formula, system, theory, remark, result
a-Al2O3 slab with 7.2 surface OH per nm², "reaction C6H5FN* + H* → FC6H4NH2 at a full inhibitor layer of FC6H4NH2 (bound by FC6H4NH2 + OH* → C6H5NF* + H2O; 3.6 per nm²), A = 1.11 nm² per cell", transition-state theory on rev-vdW-DF2//r2SCAN+rVV10, r2SCAN+rVV10 missed its lab check on layers' densities and losses; one patch of a glass that a learned potential made; the slab has a lower form, "Arrhenius activation energy E_a,f of the forward step, T = 250 °C 0.70 eV; log10(k_f/s⁻¹) at 250 °C 6.0; log10 of the backward rate constant (s⁻¹) at 250 °C 8.5; −k_B d ln k_des/d(1/T) of the gaseous product at 250 °C 0.91 eV; log10(k_des/s⁻¹) of the gaseous product at 250 °C 9.7"
amorphous HfO2 with 6.7 OH per nm², "reaction C6H13S* + H* → HexSH at a full inhibitor layer of hexanethiol (bound by HexSH + OH* → C6H13S* + H2O; 4.2 per nm²), 1.19 nm² cell", transition-state theory on r2SCAN+rVV10, this method missed its lab check on layers' densities and losses; one patch of a glass that a learned potential made, "Arrhenius activation energy E_a,f of the forward step, T = 250 °C 0.31 eV; log10 of the forward pre-exponential factor (in s⁻¹) at 250 °C 12.9; log10(k_f/s⁻¹) at 250 °C 9.9; log10 of the backward rate constant (s⁻¹) at 250 °C 11.2; −k_B d ln k_des/d(1/T) of the gaseous product at 250 °C 1.03 eV; log₁₀ of the Arrhenius prefactor for desorption of the gaseous reaction product, in s⁻¹, at 250 °C 18.7"
a-Si3N4 surface bearing 4.3 NH2 groups and 4.3 NH groups per nm², "reaction C6H5S* + H* → PhSH at a full inhibitor layer of benzenethiol (bound by PhSH + NH2* → C6H5S* + NH3; 3.4 per nm²), A = 1.16 nm² per cell", transition-state theory on ωB97M-V//r2SCAN+rVV10, "r2SCAN+rVV10 missed its lab check on layers' densities and losses; from a constrained structure, not a true saddle; its edge-sharing tetrahedra may be unusually reactive; one patch of a glass that a learned potential made; the slab has a lower form; with estimated vibrations", "Arrhenius activation energy E_a,f of the forward step, T = 250 °C 3.01 eV; log10(k_f/s⁻¹) at 250 °C -15.5; log10 of the backward rate constant (s⁻¹) at 250 °C 11.1"
a-SiO2 slab with 4.1 surface OH per nm², "reaction C3H9OSi* + H* → C3H10OSi at a full inhibitor layer of (dimethylamino)trimethylsilane (bound by SiMe3(NMe2) + H* → SiC3H9* + C2H7N; 2.8 per nm²), A = 1.45 nm² per cell", transition-state theory on r2SCAN+rVV10, this method missed its lab check on layers' densities and losses; a lower path may exist; an unconfirmed saddle; one patch of a glass that a learned potential made; the slab has a lower form; with estimated vibrations, "Arrhenius activation energy E_a,f of the forward step, T = 250 °C 1.53 eV; log10 of the forward pre-exponential factor (in s⁻¹) at 250 °C 13.5; log10(k_f/s⁻¹) at 250 °C -1.3; log10 of the backward rate constant (s⁻¹) at 250 °C 11.4"
bare W(110) surface, "reaction C5H13O2Si* → C3H7* + C2H6O2Si* at a full inhibitor layer of trimethoxy(propyl)silane (bound by Si(nPr)(OMe)3 → SiC5H13O2* + CH2O* + ½ H2; 2.0 per nm²), A = 1.48 nm² per cell", transition-state theory on r2SCAN+rVV10, this method missed its lab check on layers' densities and losses; an unconfirmed saddle; with estimated vibrations, "Arrhenius activation energy E_a,f of the forward step, T = 250 °C 1.39 eV; log10 of the forward pre-exponential factor (in s⁻¹) at 250 °C 13.5; log10(k_f/s⁻¹) at 250 °C 0.1; base-10 logarithm of the per-site forward rate in s⁻¹ at 250 °C, assuming no reverse reaction 0.1"
"monoclinic ZrO2(-111), hydroxylated (4.5 bridging OH per nm²)", "reaction C4H9O2* + H* → C4H10O2 at a full inhibitor layer of butanal (bound by butanal + H* → C4H9O*; 3.0 per nm²), A = 1.33 nm² per cell", transition-state theory on optB88-vdW//r2SCAN+rVV10, r2SCAN+rVV10 missed its lab check on layers' densities and losses; the reference surface relaxed to a lower form, "Arrhenius activation energy E_a,f of the forward step, T = 250 °C 0.80 eV; log10(k_f/s⁻¹) at 250 °C 4.7; log10 of the backward rate constant (s⁻¹) at 250 °C 11.2; −k_B d ln k_des/d(1/T) of the gaseous product at 250 °C 1.76 eV; log10(k_des/s⁻¹) of the gaseous product at 250 °C 1.8"